Zr2CSe (R-3m, #166) by DFT (r2SCAN) → ε′(633 nm) 4.6, imaginary permittivity ε″ at 633 nm 6.5
AuSn2Sb (R3m) by r2SCAN+rVV10 → average Bader volume of Au 25.8 Å^3, average Bader volume of Sn 23.3 Å^3, average Bader volume of Sb 31.3 Å^3
La2Au4Zn3Ga (P-4m2, #115) by DFT (r2SCAN) → reflectivity (450 nm) 60 %, reflectivity (550 nm) 60 %, reflectivity (633 nm) 66 %, reflectivity (650 nm) 67 %
Sc2Ir (Fd-3m, #227) by DFT (r2SCAN) → volume 19.2 A^3/atom